First-principles data

triclinic H$_3$F$_2$ in #1, at 4.5 GPa by HSE06+D3(BJ) (remark: without LO-TO splitting) -> top zone-centre optical mode 4445 cm-1
hexagonal Ga$_3$RhZr$_3$Ge$_2$ in #189 by PET-MAD-S 1.6 (machine-learned potential) -> K$_0$ 132 GPa
rhombohedral LuOH in #166 by DFT (r2SCAN) -> density 9.113 g cm⁻³, ⟨d$_{NN}$⟩ 2.190 Å, a-axis lattice constant 3.669 Å, lattice parameter c 18.00 Å, mean distance d$_{avg}$ of the 8 nearest atoms from the Lu site 2.255 Å
cubic Ti$_3$Ge in #223 by hybrid DFT (HSE06) -> atomic volume 15.9 Å^3/atom
trigonal Ir$_2$HfSc$_2$ in #164 by DFT (r2SCAN) -> phonon contribution to the basal-plane electrical resistivity at 300 K 16.52 μΩ·cm, phonon contribution to the c-axis resistivity at 300 K 14.71 μΩ·cm, e-ph coupling constant 0.280, electron MFP at 300 K 9.502 nm
tetragonal Pt$_2$Nb in #139 by hybrid DFT (HSE06) -> density of electronic states g(E) within roughly 0.2 eV on either side of the Fermi level 0.346 states/eV per atom, mean carrier speed at the Fermi energy 5.995 10⁵ m/s, VRH shear modulus G 86.70 GPa, polycrystalline Young's modulus (Hill) 234.4 GPa, elastic stiffness c11 323.3 GPa, elastic stiffness c12 272.1 GPa
NaScPb2O6 in R3, +0.5% biaxial strain in the (10-10) plane by HSE12s -> computed smallest direct gap 2.062 eV
tetragonal magnesium selenide in #136, +0.8% biaxial strain in the (100) plane by PBEsol+D4 (remark: without LO-TO splitting) -> top zone-centre optical mode 315 cm-1
cubic Cu$_4$AuEr in #216, -1.2% biaxial strain in the (001) plane by CHGNet 0.3.0 (machine-learned potential) -> E(ε) − E(0) 1.383 meV per atom, average in-plane normal stress (+ tensile, − compressive) -1.290 GPa
MnFe2Pb3 in Cmmm by MS1 (remark: doubtful: it includes the strain energy of another functional's geometry) -> E$_f$ 0.18 eV per atom
rhombohedral AlScLa$_2$O$_6$ in #148 by PET-OMat-S (machine-learned potential) -> lowest optical phonon frequency at Γ (imaginary shown as negative) 55.72 cm-1, orientation-averaged phonon thermal conductivity at 300 K 2.689 W/(m·K), lattice thermal conductivity perpendicular to the c axis at 300 K 2.458 W/(m·K), c-axis component of the lattice thermal conductivity tensor at 300 K 3.150 W/(m·K), κ$_l$,avg (300 K, no isotope scattering) 2.690 W/(m·K)
tetragonal TlMgRbF$_4$ in #107 by hybrid DFT (HSE06) -> computed smallest direct gap 5.350 eV
trigonal ZrHf$_2$CN$_2$ in #156 by BLYP (remark: doubtful: it includes the strain energy of another functional's geometry) -> E$_f$ -1.49 eV per atom
monoclinic chlorine monofluoride in #14, at 1.5 GPa by r2SCAN+D3(BJ) -> lowest optical phonon frequency at Γ (imaginary shown as negative) 68.29 cm-1
rhombohedral Al$_4$CdAs$_4$S in #160, +1.5% biaxial strain in the (0001) plane by DFT (r2SCAN) -> computed band gap 2.01 eV
Cs4Na4PoTe3 in I4mm by DFT (r2SCAN) -> computed band gap 2.40 eV